Formula; Symmetry; System; Theory; Remark; Result
Ba₃Zn₃SbAs₂H₃; R3; -; PET-OMAD-S (machine-learned potential); -; cell volume per atom 21 Å3/atom
Ba₂Ga₃Si; P6/mmm; (11-20)-plane biaxial strain: -1%; PET-OMat-S (machine-learned potential); without LO-TO splitting; highest optical phonon frequency at Γ 295 cm^-1
Sc₂O₂Se; P-3m1; uniaxial [0001] strain of -1%; rVV10; -; calculated minimum direct energy gap 2.019 eV
RuCu4; I4/mmm; -; PBEsol; -; "in-plane ρ_0 × λ (⊥ c) 5.922 10⁻¹⁶ Ω m²; ρλ along the c-axis 12.14 10⁻¹⁶ Ω m²; polycrystalline Poisson's ratio ν (Hill average) 0.348; longitudinal sound velocity v_l (polycrystalline) 5.339 km s⁻¹; aggregate shear-wave velocity V_S 2.578 km s⁻¹; θ_D^el 378.8 K"